Calculated properties

| Compound | Space group | Case | Method | Remark | Defect formation energy [eV] |
|---|---|---|---|---|---|
| tetragonal ZrGeTe | P4/nmm | neutral vacancy on the Zr sublattice (V_Zr), in the zirconium-rich limit | DFT (r2SCAN) | - | 4.23 |
| Ni3P-type Ta3Ge | - | neutral vacancy on the Ge sublattice (V_Ge), in the germanium-rich limit | DFT (r2SCAN) | - | 3.57 |
| rhombohedral ScFe6Ge4 | R-3m | neutral vacancy on the Ge sublattice (V_Ge), 6c position, (x, y, z) = (0, 0, 0.13), germanium-rich environment | DFT (r2SCAN) | - | 1.69 |
| orthorhombic LaRhSi2 | Cmcm | neutral vacancy on the La sublattice (V_La), in the lanthanum-rich limit | DFT (r2SCAN) | - | 4.90 |
| rhombohedral Sr3NiRhO6 | R-3c | neutral vacancy on the Sr sublattice (V_Sr), in the strontium-rich limit | r2SCAN+U | - | 6.87 |
| Heusler Co2VGa | - | neutral vacancy on the vanadium sublattice (v_V), in the vanadium-rich limit | DFT (r2SCAN) | ends as Co on V's site beside a vacancy of Co | 2.50 |
| monoclinic BaB2S4 | Cc | neutral vacancy on the B sublattice (V_B), Wyckoff position 4a at (0.31, 0.13, 0.59), B-rich limit | DFT (r2SCAN) | - | 3.08 |
| trigonal Ba3CaRu2O9 | P-3m1 | neutral vacancy on the Ru sublattice (V_Ru), in the ruthenium-rich limit | DFT (r2SCAN) | - | 7.33 |